First-principles data

Compound; Case; Theory; Remark; Result
zinc-blende ZnS(110), with one H2S for each top Zn, a third of them split into SH and H; "N atom (in C6H18HfN3; bonded to 2 C and Hf; one of 3 alike) of the adsorbed product of the step S-H* + Hf(NMe2)4 → S-Hf(NMe2)3* + HNMe2, coverage 0.82 per nm²"; PBEsol ΔSCF on r2SCAN+rVV10 geometries; "its lab check passed, but had no case like this; the surface is metastable, as it has a lower form; the product may have lower forms"; N 1s XPS binding energy referred to the vacuum level of the surface before adsorption and calibrated to a single measured peak 402.45 eV
InGaZnO4 in the amorphous phase; "H atom (neighbours Zn at 1.72 Å (which has 3 O), Zn at 1.81 Å (4 O); nearest O at 2.46 and 2.49 Å; H at 2.21 Å) with the most spin in its sphere at an O vacancy holding two H (charge +1; as two H on metals; the missing O was bonded to 1 Ga and 3 Zn; nearest metals Zn at 1.8 Å, Zn at 1.9 Å, Zn at 2.6 Å, Ga at 3.1 Å and In at 3.4 Å)"; HSE06 on r2SCAN geometries; "a learned potential made the glass; the structure isn't a minimum in HSE06; this form is never the stable one in HSE06"; "¹H isotropic hyperfine coupling constant 824 MHz; principal value of A(¹H) with the smallest magnitude 822 MHz; principal hyperfine parameter A_ii of ¹H (second largest in magnitude) 824 MHz; ¹H A-tensor principal value (largest by absolute value) 825 MHz"
rutile TiO2; F(O) center, charge 0, spin 1/2, about Cs symmetry, nucleus: Ti with 5 O at 1.98 to 2.04 Å and 1 F at 2.08 Å, with the most spin; PBEsol on HSE06 geometries; "hardly checked against measurements for such a metal; the orbital term is left out, and may be large"; dipolar hyperfine constant T for ⁴⁷Ti (A∥ = a_iso + 2T) 7.17 MHz
wurtzite ZnO with Ca on 8.33% of the cation sites; stress-free, one quasi-random Zn44Ca4O48 cell, lowest unconstrained path found for polarization reversal in 48 formula units; r2SCAN+rVV10; not checked against measurements; polarization switching barrier 56.8 meV per formula unit